## Mo in Im-3m, Cu on Mo's site next to a vacancy of Mo, in the lowest form on its migration path
RPBE results
remark: the same calculation in PBEsol missed its lab check
relaxation volume: -8.3 Å^3

## amorphous Si3N4 with 4.3 NH2 and 4.3 NH per nm², reaction N-H* + MoCl5 → N-MoCl4* + HCl at a full inhibitor layer of benzenethiol (bound by PhSH + NH2* → C6H5S* + NH3; 3.4 per nm²), less one molecule per cell,, 1.16 nm² cell
r2SCAN+rVV10 results
remark: not checked against measurements; its edge-sharing tetrahedra may be unusually reactive; one patch of a glass that a learned potential made; the slab has a lower form
ΔE_r for non-interacting reactants going to non-interacting products: -1.09 eV

## methylated amorphous SiO2 with 2.8 × 10¹⁴ Si-CH3/cm² and 1.4 × 10¹⁴ OH/cm² (SiOCH model), reaction O-H* + AsH3 → O-AsH2* + H2, at a gas pressure of 10 Pa, in a 1.45 nm² simulation cell
transition-state theory on rev-vdW-DF2//r2SCAN+rVV10 results
remark: this method missed its lab check on sticking probabilities; one patch of a glass that a learned potential made; the slab may have a lower form
log10(net TOF / s⁻¹) at 150 °C, without competing reactions: -24.2
log10(net TOF / s⁻¹) at 250 °C, without competing reactions: -19.5
log10(net TOF / s⁻¹) at 350 °C, without competing reactions: -16.2
log10(net TOF / s⁻¹) at 450 °C, without competing reactions: -13.8

## the reaction Mo(HCl)(NH2)Cl3* → Mo(NH2)Cl3* + HCl* on Mo/N-terminated β-Mo2N(001)
RPBE//rev-vdW-DF2 results
remark: this method puts whole depositions too far uphill
surface reaction energy ΔE, each adsorbate in its own cell: 0.02 eV

## Nd-substituted polar orthorhombic ZrO2 with Nd on 6.25% of cation sites and 1.56% of the O sites vacant to compensate it, (001) layer strained biaxially by +2%, random alloy modelled by a single Zr30Nd2O63 SQS, no domain walls, long axis as 1 and polarization direction as 3, fluorite taken as the nonpolar reference
PBEsol results
remark: not checked against measurements
stress-form piezoelectric constant (e33): -2.14 C/m2
stress-form piezoelectric constant (e31): -2.75 C/m2
stress-form piezoelectric constant (e32): -2.10 C/m2
stress-form piezoelectric constant (e15): -0.57 C/m2
stress-form piezoelectric constant (e24): 0.55 C/m2

## OH-terminated m-HfO2(-111) (terminal OH: 2.3 nm⁻², bridging OH: 2.3 nm⁻²), N atom (bonded to 3 C; one of 2 alike) of intact adsorbed 1,3-dimethylimidazol-2-ylidene, θ = 0.76 nm⁻²
HSE06 ΔSCF on r2SCAN+rVV10 geometries results
remark: its lab check passed, but had no case like this
N 1s core-level binding energy (CLBE, from the surface's pre-adsorption vacuum level, aligned to one measured peak): 406.36 eV

## hydrogenated amorphous silicon carbonitride (SiCN:H) with 39% H (modelled as Si36N22C28H54), reaction Si-N + HCl → Si-Cl + H-N of one molecule with one Si-N bond, at one 1.77 Å bond picked for a low transition state, with the attacked Si bonded to 1 H, 1 N and 2 C, and the leaving N to 1 H and 2 Si at angles of 114° and 121° to the bond
PBE0-D3(BJ) on r2SCAN+rVV10 geometries results
remark: the glass is a bond-switching model
calculated zone-center band gap of the bare supercell before adding the molecule: 5.49 eV
calculated Γ–Γ gap of the periodic cell at the reactant-complex geometry: 5.54 eV
calculated zone-center band gap of the reacted supercell: 5.63 eV

## near-interface oxygen vacancy in a-Al2O3/a-In3GaZn2O8, at a depth of 2.1 Å in amorphous Al2O3 from interface 2, 2-fold coordinated by Al
TASK results
remark: one site in one model; one charge is only metastable; not converged with the cell's size; a lower structure may be missing; the same calculation in HSE06 missed its lab check
Fermi level above the amorphous In3GaZn2O8 VBM at which charge states +2 and +1 have equal formation energy: 2.57 eV
Fermi level above the amorphous In3GaZn2O8 VBM at which charge states +2 and 0 have equal formation energy: 2.20 eV

## clean alpha-Al2O3 (0001), ordered monolayer of the thiol C11H24S (R-SH → RS* + H*, R = undecyl, H* on a surface anion), areal density 5.11 nm⁻², 1-molecule supercell
rev-vdW-DF2 results
remark: this kind of calculation missed its lab check; such changes were mostly too negative
ΔΦ (vacuum level shift, no band bending): 0.50 eV

## the gas-phase reaction PtF2 → PtF + F
a collision-limit estimate on CCSD(T)//PBE0-D3(BJ) with Lindemann falloff results
remark: not checked against measurements; spin-orbit coupling is treated only roughly
log k upper limit (base 10, k in s⁻¹) at 300 °C and 100 Pa N2: -28.0

## GaInZnO4 in R3m, point defect Ca_{Ga}
DD-RSH-CAM results
minimum Ca–O interatomic distance in charge state +1: 2.07 angstrom
Ca off-site displacement, q = +1: 0.44 angstrom
minimum Ca–O interatomic distance in charge state 0: 2.11 angstrom
Ca off-site displacement, q = 0: 0.07 angstrom
minimum Ca–O interatomic distance in charge state -1: 2.15 angstrom
Ca off-site displacement, q = -1: 0.03 angstrom

## Rh in Fm-3m, free-standing 1.76 nm thick (111) film, 8 atomic layers, 300 K, current along [10-1]
RPBE on rescaled r2SCAN geometries results
remark: not checked against measurements; the relaxation wasn't fully converged; functionals differ widely on its moments
width-normalised Sharvin conductance G_Sh/W: 39.9 G₀/nm
ballistic conductance per unit cross-sectional area: 1.74 ×10¹⁵ S/m²
per-area ballistic conductance ratio (G/A)/(G/A)_bulk: 0.768
conductivity ratio σ/σ_bulk assuming equal, constant relaxation times: 0.630

## aqueous conversion of [ReO3Cl(OH)(H2O)]⁻ (distorted octahedral, singlet) to [ReO3Cl(OH)]⁻ (trigonal bipyramidal, singlet), balanced with H2O(l)
ωB97M-V/SMD//B3LYP-D4 with no outer waters results
remark: not checked against measurements
standard Gibbs energy change at 25 °C: -19.9 kJ mol⁻¹

## the reaction CH3CH2C(O)CHCCHC* → CH3CH2C(O)CHCCC* + H* on Ir(211)
RPBE//rev-vdW-DF2 results
activation barrier relative to the adsorbed reactant: 0.88 eV

## C–Br pair (neutral atoms, isolated), zero of energy at infinitely separated atoms, lowest electronic state obtained
scalar-relativistic CCSD(T) results
remark: not checked against measurements
energy relative to the separated atoms at R = 0.125 Å: 9936.8 eV
energy relative to the separated atoms at R = 0.15 Å: 7158.0 eV
energy relative to the separated atoms at R = 0.2 Å: 4099.3 eV
energy relative to the separated atoms at R = 0.25 Å: 2613.1 eV
energy relative to the separated atoms at R = 0.3 Å: 1792.6 eV
energy relative to the separated atoms at R = 0.35 Å: 1246.4 eV

## Ga-Zn-O in the amorphous phase (Ga:Zn at. ratio 1:1), O atom (bonded to 2 Ga and 2 Zn; to 2 Ga and 1 Zn without the defect; 3.89 Å from the defect) at interstitial H (charge -1; as H on metal; nearest metals Ga at 1.6 Å, Ga at 2.2 Å, Ga at 3.0 Å, Zn at 3.1 Å and Zn at 3.3 Å)
r2SCAN results
remark: not checked against measurements; a learned potential made the glass; usually not the lowest form at this charge; without the cell's charged background, about 0.2 eV higher per unit of positive charge; with the core hole its sign may differ
initial-state O 1s core-level binding energy shift relative to the O average in the defect-free film: 0.21 eV
initial-state O 1s core-level binding energy shift relative to the same atom in the defect-free structure: -0.34 eV